Computed values

1. ordered BaNb₀.₅Ta₀.₅O₃ (P4/mmm, #123): MACE-MPA-0 (machine-learned potential) V/N 14.2 Å³/atom
2. InGa5N6 (Cm), +1% uniaxial strain along [001]: r2SCAN distance from N to its farthest first-shell neighbor 2.155 Å, mean lateral strain ε_lat -0.204 %
3. MoSe₂ (molybdenum(IV) selenide), freestanding sheet, biaxial in-plane strain ε = +1%: HSE06@PBE conduction band minimum below the vacuum level 3.70 eV
4. half-Heusler ScNiSb (F4̄3m, #216): PBE modulus of rigidity (Hill average) 67.17 GPa, Young's modulus (Voigt–Reuss–Hill average) 165.9 GPa, C11 197.1 GPa, C12 57.91 GPa, C44 65.60 GPa